Simulation summary

| Compound | Space group | Method | Result |
|---|---|---|---|
| Bi₂MnInO₆ | P1, #1 | HSE06 | calculated min. direct gap 2.69 eV; calculated energy gap including spin-orbit interaction 2.50 eV |
| Rb₄Cd₂PbSn | Amm2, #38 | HSE06 | calculated min. direct gap 0.65 eV; calculated energy gap including spin-orbit interaction 0.45 eV; calculated smallest same-k valence-to-conduction gap with SOC 0.63 eV |
| Tl₂CdTiO₄ | Pmn2₁, #31 | r2SCAN+rVV10 | calculated min. direct gap 1.97 eV; calculated energy gap including spin-orbit interaction 1.88 eV |
| FeSn₂Te₂F₂ | P-4m2, #115 | HSE06 | calculated min. direct gap 1.41 eV |
| BaSb2P | C2/m | r2SCAN+rVV10 | calculated min. direct gap 0.60 eV; calculated energy gap including spin-orbit interaction 0.05 eV |
| Sr₇Mn₄O₁₅ | P2₁/c, #14 | HSE06 | calculated min. direct gap 3.86 eV |
| K₂CoTiS₄ | Fddd, #70 | HSE06 | calculated min. direct gap 2.73 eV |
| MgSb₂O₂(PO₄)₂ | P1, #1 | HSE06 | calculated min. direct gap 4.06 eV; calculated energy gap including spin-orbit interaction 3.90 eV; calculated smallest same-k valence-to-conduction gap with SOC 4.05 eV |